Formula & Symmetry & System & Theory & Heat of formation [eV/atom] \\
\hline
Hg5P2Cl4 & I-4 & - & r²SCAN+rVV10 & -0.50 \\
LiSi$_{5}$BO$_{12}$ & #4 & - & r²SCAN+rVV10 & -2.90 \\
Sc$_{2}$Ru$_{3}$Si & #194 & - & r2SCAN meta-GGA & -0.62 \\
Hf$_{2}$Ni$_{3}$Ge$_{4}$ & #64 & - & r2SCAN meta-GGA & -0.51 \\
SrAcTl$_{2}$ & #38 & - & r2SCAN meta-GGA & -0.50 \\
Ti$_{2}$AuBe$_{2}$ & #127 & - & r2SCAN meta-GGA & -0.38 \\
Tl$_{2}$HfCl$_{6}$ & #148 & - & r²SCAN+rVV10 & -1.84 \\
BaCuBr$_{3}$ & #9 & - & r²SCAN+rVV10 & -1.62 \\
BaSrCd & #107 & - & r2SCAN meta-GGA & -0.25 \\
In$_{3}$SnPS$_{3}$ & #156 & - & rev-vdW-DF2 & -0.41 \\
Na2PdSb2 & Cmcm & - & r²SCAN+rVV10 & -0.45 \\
Ti2NiH2 & I4/mmm & - & r2SCAN meta-GGA & -0.43 \\
LiAlF$_{4}$ & #20 & - & r2SCAN meta-GGA & -3.63 \\
TaCr$_{3}$H$_{8}$ & #221 & non-spin-polarized & r2SCAN meta-GGA & 0.06 \\
orthorhombic Ta2WCN2 & Amm2, orthorhombic & - & r2SCAN meta-GGA & -0.85 \\
(SCl2)(Br2) & Pmmn & - & r²SCAN+rVV10 & -0.15 \\